Simulation summary

DFT-LDA gives ordered In0.4Al0.6N (R3m, No. 160) ((0001) biaxial strain, ε = +2%) an electron band mass of 0.17 m_e.

revPBE predicts that tantalum oxide (Ta2O5) (Pmmn, No. 59) (uniaxially strained by -1.5% along [001]) has an electron band mass of 0.40 m_e.